{"formula": "Mg₅O₂Te₃", "sg": "I4̄m2", "xc": "HSE06", "bulk elastic modulus [GPa]": 59}
{"formula": "CrCu₄In", "sg": "F4̄3m", "xc": "PET-OMat-S (machine-learned potential)", "bulk elastic modulus [GPa]": 105}
{"formula": "MoS₂Se₂Ti", "sg": "P6̄m2", "xc": "rVV10", "bulk elastic modulus [GPa]": 48}
{"formula": "NiPd₅Ti₂", "sg": "I4/mmm", "xc": "PBEsol", "bulk elastic modulus [GPa]": 209}
{"formula": "In₂O₆SnZn", "sg": "R3", "xc": "MACE-MPA-0 (machine-learned potential)", "bulk elastic modulus [GPa]": 140}
{"formula": "AlAuPt₂", "sg": "P4/mmm", "xc": "MACE-MPA-0 (machine-learned potential)", "bulk elastic modulus [GPa]": 202}
{"formula": "AlIrRhTi", "sg": "I4̄m2", "xc": "PET-OMat-S (machine-learned potential)", "bulk elastic modulus [GPa]": 209}
{"formula": "BaBiO₆SnTa", "sg": "Cm", "xc": "SevenNet-0 (machine-learned potential)", "bulk elastic modulus [GPa]": 68}
{"formula": "AlGaN₆Y₄", "sg": "C2/m", "xc": "PET-OMat-S (machine-learned potential)", "bulk elastic modulus [GPa]": 159}
{"formula": "AuC₂CuV₄", "sg": "P6̄m2", "xc": "PET-MAD-S 1.6 (machine-learned potential)", "bulk elastic modulus [GPa]": 171}
{"formula": "InZnZr₂", "sg": "Pmmm", "xc": "PBEsol", "bulk elastic modulus [GPa]": 107}
{"formula": "Au₄RhRu₃", "sg": "C222", "xc": "r2SCAN", "bulk elastic modulus [GPa]": 230}
{"formula": "Ba₃CdSrZn", "sg": "Amm2", "xc": "PBEsol", "bulk elastic modulus [GPa]": 17}
{"formula": "Ga₂N₃Sc", "sg": "Imm2", "xc": "PET-OMat-S (machine-learned potential)", "bulk elastic modulus [GPa]": 151}
{"formula": "Pt₂Ta", "sg": "I4/mmm", "xc": "PBEsol", "bulk elastic modulus [GPa]": 277}
{"formula": "NaAlTe2", "sg": "I-42d", "xc": "PET-MAD-S 1.6 (machine-learned potential)", "bulk elastic modulus [GPa]": 24}
{"formula": "CHfN₂V₃", "sg": "Imm2", "xc": "PBEsol", "bulk elastic modulus [GPa]": 251}
{"formula": "Cr₂In", "sg": "I4/mmm", "xc": "PBEsol", "bulk elastic modulus [GPa]": 176}
{"formula": "BaNaSb", "sg": "P4/nmm", "xc": "PBEsol", "bulk elastic modulus [GPa]": 28}
{"formula": "Hf₃ScTi₂", "sg": "P6̄2m", "xc": "MACE-MPA-0 (machine-learned potential)", "bulk elastic modulus [GPa]": 108}
{"formula": "FN₃Sr", "sg": "P2₁/m", "xc": "PET-MAD-S 1.6+D3(BJ) (machine-learned potential)", "bulk elastic modulus [GPa]": 36}
{"formula": "Mg2Cd2HgSe5", "sg": "Imm2", "xc": "PBEsol", "bulk elastic modulus [GPa]": 50}
{"formula": "AgCuLa₂Si₂", "sg": "P6̄m2", "xc": "PBEsol", "bulk elastic modulus [GPa]": 86}
{"formula": "RuAl2", "sg": "I4/mmm", "xc": "r2SCAN", "bulk elastic modulus [GPa]": 185}
{"formula": "CdIn₂O₆Zn₂", "sg": "R3m", "xc": "MACE-MPA-0 (machine-learned potential)", "bulk elastic modulus [GPa]": 124}
{"formula": "Al₂BeN₄Si", "sg": "I4̄2m", "xc": "PBEsol", "bulk elastic modulus [GPa]": 211}
{"formula": "GeHfRu₂", "sg": "P4/mmm", "xc": "PET-OMAD-S (machine-learned potential)", "bulk elastic modulus [GPa]": 218}
{"formula": "Ba2VS2Se2", "sg": "I4/mmm", "xc": "PET-OMat-S (machine-learned potential)", "bulk elastic modulus [GPa]": 51}
{"formula": "GeRuV", "sg": "P6̄m2", "xc": "PET-MAD-S 1.6 (machine-learned potential)", "bulk elastic modulus [GPa]": 196}
{"formula": "HfScCoNi", "sg": "Amm2", "xc": "HSE06", "bulk elastic modulus [GPa]": 135}
{"formula": "AuHfNiTi", "sg": "P4mm", "xc": "PBEsol", "bulk elastic modulus [GPa]": 155}
{"formula": "B₂CdO₆Si", "sg": "R3̄", "xc": "SevenNet-0 (machine-learned potential)", "bulk elastic modulus [GPa]": 141}